DFT results

crystal & symmetry & theory & result \\
\hline
tetragonal La$_4$Pd$_2$O & I4/mmm, tetragonal & DFT (r2SCAN) & occupation n_2p per O atom 4.7; centroid of the occupied O 2p PDOS (E$_F$ = 0) -5.14 eV \\
Sc2ZrCuO & P4/mmm & DFT (r2SCAN) & occupation n_3d per Sc atom 1.9; centroid of the occupied Sc 3d PDOS (E$_F$ = 0) -1.72 eV; occupation n_4d per Zr atom 3.1; centroid of the occupied Zr 4d PDOS (E$_F$ = 0) -1.66 eV; occupation n_3d per Cu atom 9.6; centroid of the occupied Cu 3d PDOS (E$_F$ = 0) -2.84 eV \\
rhombohedral NaSr$_3$TaS$_6$ & R-3c, rhombohedral & DFT (r2SCAN) & occupation n_5d per Ta atom 3.5; occupation n_3p per S atom 5.1; S 3p-band center vs. VBM (occupied states) -1.82 eV \\
orthorhombic HfRuB$_4$ & Cmmm, orthorhombic & DFT (r2SCAN) & occupation n_5d per Hf atom 2.8; centroid of the occupied Hf 5d PDOS (E$_F$ = 0) -4.58 eV; occupation n_4d per Ru atom 7.0; centroid of the occupied Ru 4d PDOS (E$_F$ = 0) -3.87 eV; occupation n_2p per B atom 2.5; centroid of the occupied B 2p PDOS (E$_F$ = 0) -5.77 eV \\
La2Au4AlSi3 & P-4m2 & DFT (r2SCAN) & occupation n_3p per Al atom 2.2; centroid of the occupied Al 3p PDOS (E$_F$ = 0) -3.71 eV; occupation n_3p per Si atom 3.0; centroid of the occupied Si 3p PDOS (E$_F$ = 0) -3.66 eV \\
monoclinic Ba$_2$GeP$_2$ & P2$_1$/c, monoclinic & r2SCAN+rVV10 & occupation n_5p per Ba atom 6.0; Ba 5p-band center vs. VBM (occupied states) -13.25 eV; occupation n_4s per Ge atom 1.4; Ge 4s-band center vs. VBM (occupied states) -8.99 eV; occupation n_4p per Ge atom 2.9; occupation n_3p per P atom 4.5 \\
CuAg8In2 & C2/m & DFT (r2SCAN) & occupation n_5p per In atom 2.5; centroid of the occupied In 5p PDOS (E$_F$ = 0) -3.46 eV \\
LaMn2AsN2 & P21/m & DFT (r2SCAN) & occupation n_4s per As atom 1.6; centroid of the occupied As 4s PDOS (E$_F$ = 0) -11.55 eV; occupation n_4p per As atom 3.6; centroid of the occupied As 4p PDOS (E$_F$ = 0) -3.53 eV; occupation n_2p per N atom 4.0; centroid of the occupied N 2p PDOS (E$_F$ = 0) -4.14 eV \\